ZnNa$_{2}$SiS$_{4}$ (#33) by HSEsol => volume 21.2 Å³ per atom
HfTl$_{2}$Br$_{6}$ (#225) by DFT (PBE) => volume 34.6 Å³ per atom
Ta5Sn2Si (I4/mcm) by r2SCAN meta-GGA => volume 17.8 Å³ per atom
LiMn$_{4}$AsS$_{3}$ (P3m1, #156) by r2SCAN meta-GGA => volume 20.3 Å³ per atom
Cd$_{3}$Li$_{8}$K$_{8}$S$_{11}$ (#119) by r2SCAN+rVV10 => volume 21.9 Å³ per atom
Cs2SiTe3 (C2/m) by DFT (PBE) => volume 49.8 Å³ per atom
NiGdAs (#216) by r2SCAN meta-GGA => volume 19.0 Å³ per atom
Bi$_{2}$Rh$_{2}$Ba (#139) by r2SCAN+rVV10 => volume 26.1 Å³ per atom
LiZr2Ni2 (P4/mbm) by r2SCAN meta-GGA => volume 16.6 Å³ per atom
InTi (#123) by r2SCAN meta-GGA => volume 18.9 Å³ per atom
Nb$_{8}$Zr$_{4}$N$_{3}$ (#123) by r2SCAN meta-GGA => volume 16.1 Å³ per atom
LuRuO4 (Pca21) by r2SCAN meta-GGA => volume 11.6 Å³ per atom